Calculated properties

BEEF-vdW predicts that the (11-20) Ru2Co3Ni2 surface (R3m) (6.4 Å thick film) has a density of states within about 0.2 eV of the Fermi level of 1.440 states/eV per atom, a spin polarisation near the Fermi level of -34.37 % and a largest spin moment on one atom of 1.827 μB. PBEsol gives Cs2CuAgO2 (Fmmm) a bulk modulus of 26 GPa. r2SCAN-L gives Gd3GaO (Pm-3m) a spin polarisation near the Fermi level of -52.31 % and a largest spin moment on one atom of 6.797 μB. HSEsol gives purple plague (AuAl2) (Fm-3m) a density of states within about 0.4 eV of the Fermi level of 0.264 states/eV per atom. HSEsol gives the (11-20) CsLaTe2 surface (R-3m) (14.1 Å thick film) a calculated band gap of 2.2 eV. r2SCAN+D3(BJ) predicts that substitutional molybdenum on the indium site (MoIn) in β-InSe (P63/mmc) (1 in every 16 substituted) has a lattice constant a of 4.026 Å, a lattice constant c of 16.86 Å, a mean distance from the doped site to its 4 nearest neighbours of 2.560 Å and a change in volume per atom of -0.790 %. PET-OMat-S+D3(BJ) (machine-learned potential) predicts that Sc substituting for Ca in BaCaTe4 (P4/nbm) (1 in 8) has a substitution energy of 0.6 eV. r2SCAN gives an isolated sheet of Pt3Se4Te2 (remark: doubtful) an ionization energy of 5.2 eV.